Simulation summary

Within PBEsol, B1 BaTe (-4.5% uniaxial strain along [111]) is found to have a static k value of 13.

ScInN2 in R-3m (-0.75% uniaxial strain along [0001]) was studied in PBEsol, where its static k value equals 42.

Within PBE, trigonal ordered In0.5Al0.5N in P3m1, no. 156 (remark: doubtful) is found to have a static k value of 11.

cubic ordered Ba0.5Sr0.5Hf0.5Ti0.5O3 in F-43m, no. 216 (at 5 GPa) was studied in PBEsol, where its static k value equals 70.